{"formula": "Cd2SnSe2Te", "sg": "I4/mmm", "xc": "DFT (LDA)", "density of states within about 0.2 eV of the Fermi energy [states/eV per atom]": 0.237}
{"formula": "IrFeCoSi", "sg": "F-43m", "xc": "DFT-PBEsol", "density of states within about 0.2 eV of the Fermi energy [states/eV per atom]": 1.109, "average Fermi velocity [10⁵ m/s]": 2.366, "degree of spin polarisation around E_F [%]": -61.28, "maximum local spin moment [Bohr magnetons]": 2.675}
{"formula": "PtSnO2", "sg": "R-3m", "xc": "DFT-PBEsol", "density of states within about 0.2 eV of the Fermi energy [states/eV per atom]": 0.397, "average Fermi velocity [10⁵ m/s]": 4.844, "direction-averaged Drude plasma frequency [eV]": 4.490, "in-plane Drude plasma frequency [eV]": 5.195, "ħω_p,c [eV]": 2.549, "directionally averaged resistivity–mean free path product [10⁻¹⁶ Ω m²]": 13.94}
{"formula": "CoNiSi4", "sg": "P4/mmm", "case": "+0.75% uniaxial deformation along [001]", "xc": "AM05", "density of states within about 0.2 eV of the Fermi energy [states/eV per atom]": 0.185, "energy difference ΔE with respect to the unstrained lattice [meV per atom]": 0.296, "σ (uniaxial, tension positive) [GPa]": 1.113}
{"formula": "HfV", "sg": "P-6m2", "case": "with the lattice vectors of TiV", "xc": "DFT-PBEsol", "density of states within about 0.2 eV of the Fermi energy [states/eV per atom]": 1.463, "average Fermi velocity [10⁵ m/s]": 2.743}
{"formula": "Cr3ZrCN3", "sg": "P3m1", "case": "with the lattice vectors of Cr3RuCN3", "xc": "DFT-PBE", "density of states within about 0.2 eV of the Fermi energy [states/eV per atom]": 0.665}
{"formula": "ditantalum boride", "sg": "P-3m1", "case": "with the lattice vectors of Ta2C", "xc": "DFT-r2SCAN", "density of states within about 0.2 eV of the Fermi energy [states/eV per atom]": 0.592, "average Fermi velocity [10⁵ m/s]": 4.556}
{"formula": "TaNbGa6", "sg": "P4/mmm", "xc": "MS2", "density of states within about 0.2 eV of the Fermi energy [states/eV per atom]": 0.146}